Computed values

Crystal	Symmetry	System	Theory	Computed bandgap energy [eV]
CaLa$_2$Zn(001)	Immm	t$_{film}$ = 6.1 Å	HSEsol+SOC	0.0